First-principles data

Calculations on a (100) slab of orthorhombic ordered Ta₀.₅Nb₀.₅N (space group Imm2) (thickness t = 8.9 Å) with WC yield a density of states within about 0.2 eV of the Fermi energy of 0.496 states/eV per atom.
Calculations on a (0001) slab of Ru (thickness t = 17.2 Å) with PBEsol+SOC yield a density of states within about 0.2 eV of the Fermi energy of 1.020 states/eV per atom.